Computed values

a single Ag adatom at a B step (with a triangular microfacet) of Pt(111) / transition-state theory on r2SCAN+rVV10 with PBEsol's prefactor (remark: this method missed its lab check on barriers; the slab's magnetism may be an artefact) / rate per path of descending the step by a hop (25 °C): 300000 s⁻¹ / rate per path of descending the step by a hop (100 °C): 6.8e+06 s⁻¹ / rate per path of descending the step by a hop (250 °C): 2.4e+08 s⁻¹ / rate per path of descending the step by a hop (400 °C): 1.7e+09 s⁻¹
single adatom of Pd at a step of type A (square microfacet) on Ir(111) / transition-state theory on RPBE with r2SCAN+rVV10's prefactor (remark: the same calculation in r2SCAN+rVV10 missed its lab check on barriers) / rate per path of descending the step by a hop (25 °C): 780000 s⁻¹ / rate per path of descending the step by a hop (100 °C): 1.5e+07 s⁻¹ / rate per path of descending the step by a hop (250 °C): 4.4e+08 s⁻¹ / rate per path of descending the step by a hop (400 °C): 2.8e+09 s⁻¹
single adatom of Pd at a step of type A (square microfacet) on Os(0001) / transition-state theory on RPBE with r2SCAN+rVV10's prefactor (remark: the same calculation in r2SCAN+rVV10 missed its lab check on barriers) / rate per path of descending the step by a hop (25 °C): 93000 s⁻¹ / rate per path of descending the step by a hop (100 °C): 2.8e+06 s⁻¹ / rate per path of descending the step by a hop (250 °C): 1.3e+08 s⁻¹ / rate per path of descending the step by a hop (400 °C): 1.2e+09 s⁻¹
one In adatom at the triangular-microfaceted B step of the Au(111) surface / transition-state theory on r2SCAN+rVV10 (remark: this method missed its lab check on barriers) / rate per path of descending the step by a hop (25 °C): 4.7e+08 s⁻¹ / rate per path of descending the step by a hop (100 °C): 2.1e+09 s⁻¹ / rate per path of descending the step by a hop (250 °C): 1.2e+10 s⁻¹ / rate per path of descending the step by a hop (400 °C): 3e+10 s⁻¹